Simulation summary

BaZnTiSe4(100) surface [P4/nbm], 12.2 Å thin film / r2SCAN / IP: 6.0 eV